According to r2SCAN, orthorhombic Mg₄AuHg [Pmc2₁] has a V/N of 19.7 Å³/atom.
According to r2SCAN, orthorhombic Y₃Cu₆Sn₅ [Immm] has a V/N of 19.3 Å³/atom.
According to r2SCAN+rVV10, trigonal Li₅H₄ [P-3m1] has a V/N of 9.2 Å³/atom.
At the r2SCAN+rVV10 level, rhombohedral Sb₈S₃ [R-3m] shows a V/N of 27.8 Å³/atom.